First-principles data

orthorhombic I2 Mo1 Nb1 Se2 in Imm2 by r²SCAN+rVV10 => site magnetic moment (max.) 0.41 Bohr magnetons, Js 0.00 T, magnetic energy difference ΔE = E_other − EFM (lowest-energy other order) -1 meV per magnetic atom
tetragonal C1 N1 Ti2 in P4/mmm by r2SCAN => incompressibility 282 GPa
monoclinic silicon diphosphide in C2 by r²SCAN+rVV10 => E_f -0.02 eV atom⁻¹
rhombohedral Be1 Ni2 Ti1 in R3̄m by r2SCAN => net magnetization 0.00 μB per atom
triclinic Mg1 O4 V2 in P1 by r²SCAN+U (remark: the magnetic order is undecided) => net magnetization 0.29 μB per atom
monoclinic nickel phosphorus trisulfide in C2/m by r2SCAN => net magnetization 0.00 μB per atom
anti-CdCl2-type cesium oxide by r²SCAN+rVV10 => density 4.89 g/cm^3, E_hull (compound itself excluded from the hull) -151 meV per atom, atomization energy per atom 2.66 eV atom⁻¹; vs expt.: density = 4.65 g/cm³ (hexagonal, 298 K), cohesive energy = 179.6 kcal/mol (experimental atomization energy per formula unit)
tetragonal Ti1 W3 in P4/mmm by r2SCAN => shear modulus 107 GPa, Young's modulus 281 GPa
monoclinic Gd5 O16 Rb17 in Cm by r2SCAN => density 4.43 g/cm^3, E_hull (compound itself excluded from the hull) 7 meV per atom, atomization energy per atom 4.06 eV atom⁻¹
orthorhombic K2 Mn1 O2 in Ibam by PBE => E_f -1.28 eV atom⁻¹
K3Ru2O8 in R-3m by r2SCAN => E_f -1.38 eV atom⁻¹
monoclinic Au2 Cs1 F7 in C2/c by HSE06 => calculated band-gap energy 4.02 eV
monoclinic Ba1 Ge1 K1 Si3 in P2₁ by r2SCAN => E_f -0.20 eV atom⁻¹
hexagonal As1 Mo3 Se3 in P6₃/m by PBE => density 6.96 g/cm^3, E_hull (compound itself excluded from the hull) 120 meV per atom, atomization energy per atom 4.66 eV atom⁻¹
tetragonal Co1 Cs2 F4 in I4/mmm by r2SCAN => density 3.84 g/cm^3, E_hull (compound itself excluded from the hull) 110 meV per atom, atomization energy per atom 3.95 eV atom⁻¹
BeMnSe2 in I-42d by r²SCAN+rVV10 => E_f -0.90 eV atom⁻¹
cubic Ce1 Cs2 I6 in Fm3̄m by PBE => calculated smallest direct gap 0.80 eV
trirutile-type LiMgFeF₆ in P4₂nm by r²SCAN+U => calculated band-gap energy 4.08 eV
tetragonal B1 Cr2 Eu1 Si2 in P4/mmm by PBE => volume per atom 14.6 A^3/atom
Dy2WOsB4 in Pmn21 by PBE (remark: 4f moments left out) => net magnetization 0.00 μB per atom
Ti2Pb2C in P63/mmc by PBE => volume per atom 19.6 A^3/atom
hexagonal Ge1 Sr1 Zn1 in P6₃/mmc by r2SCAN => E_f -0.61 eV atom⁻¹
monoclinic Nb3 O13 V3 in Cm by r2SCAN => site magnetic moment (max.) 1.18 Bohr magnetons, Js 0.00 T, magnetic energy difference ΔE = E_other − EFM (lowest-energy other order) -11 meV per magnetic atom
Li2AgF6 in C2/m by HSE06 => calculated band-gap energy 2.14 eV
orthorhombic Be1 Mg1 Te4 Zn2 in Pmn2₁ by r²SCAN+rVV10 => net magnetization 0.00 μB per atom
orthorhombic Ge1 Li2 Zn1 in Pmmn by r2SCAN => density 4.28 g/cm^3, E_hull (compound itself excluded from the hull) 101 meV per atom, atomization energy per atom 2.41 eV atom⁻¹, N(EF) 0.19 per eV per atom; vs expt.: Ge1 Li2 Zn1 (low-temperature β, Li2ZnSi type, P-3m1): density = 3.77 g/cm³ (X-ray density, X-ray diffraction)
Pb2OICl in Cmme by r²SCAN+rVV10 => calculated band-gap energy 2.18 eV
Fe7RhN in P42/mmc by r2SCAN => volume per atom 11.6 A^3/atom
Fe3Ni4As4 in P-43m by r2SCAN => volume per atom 15.1 A^3/atom
tetragonal Ge1 Se4 Zn2 in I4̄2m by r²SCAN+rVV10 => E_f -0.60 eV atom⁻¹
triclinic H4 O2 P2 in P1 by r²SCAN+D4 => E_f -0.70 eV atom⁻¹
orthorhombic F2 Mn1 O1 in Cmc2₁ by r²SCAN+rVV10 (remark: the magnetic order is undecided) => net magnetization 0.75 μB per atom